TiO2-II (space group Pbcn) | r2SCAN | mass density 4.33 g/cm^3 | E_compound − E_competing phases 8 meV per atom | cohesive energy per atom 6.76 eV per atom; vs observed: density 4350 kg/m³ (α-PbO2 type, theoretical density from unit cell); TiO2 (phase not stated): cohesive energy 458 kcal/mol, or 6.62 eV per atom (experimental atomization energy)
Y2SeS2 (space group Immm) | Boltzmann equation in r2SCAN+rVV10 | fraction of the phonon thermal conductivity carried by interband tunneling at 300 K (r2SCAN BTE) 1.16 % | anisotropy factor κ_lat(max)/κ_lat(min) at T = 300 K from the BTE with the r2SCAN meta-GGA 2.04 | lattice thermal conductivity along the least conductive direction at 300 K (BTE, r2SCAN) 5.42 W/m·K | ⟨Γ/ω⟩ (phonon BTE, r2SCAN, 300 K) 1.45 % | isotropic average of the lattice thermal conductivity tensor at 300 K (Boltzmann transport, r2SCAN meta-GGA) 8.32 W/m·K
Zr2AgCd (space group P4mm) | r2SCAN | magnetic moment per atom 0.00 Bohr magnetons per atom
Bi4O4Se3 (space group Amm2) | HSE06 | computed smallest direct gap 1.61 eV